Calculated properties

r²SCAN+rVV10 shifted to the HSE06 gap run on YGaI4 [No. 12] finished: calculated onset above band gap = 1.23 eV, onset of direct absorption at 10 per μm = 3.18 eV, direct absorption at 589 nm = 0.033 per μm, efficiency of an ideal solar cell 0.5 μm thick by direct absorption = 3.1 %
r²SCAN+rVV10 shifted to the HSE06 gap run on WMoSeS3 [No. 156] finished: calculated onset above band gap = 0.87 eV, onset of direct absorption at 10 per μm = 2.11 eV, direct absorption at 589 nm = 9.6 per μm, efficiency of an ideal solar cell 0.5 μm thick by direct absorption = 12.3 %
r²SCAN shifted to the HSE06 gap + SOC run on PbBi6PtI12 [No. 148] finished: calculated onset above band gap = 0.30 eV, onset of direct absorption at 10 per μm = 1.73 eV, direct absorption at 589 nm = 24 per μm, efficiency of an ideal solar cell 0.5 μm thick by direct absorption = 24.6 %
r²SCAN shifted to the HSE06 gap run on Hf2N2S [No. 164] finished: calculated onset above band gap = 1.64 eV, onset of direct absorption at 10 per μm = 4.23 eV, direct absorption at 589 nm = 0.00 per μm, efficiency of an ideal solar cell 0.5 μm thick by direct absorption = 0.8 %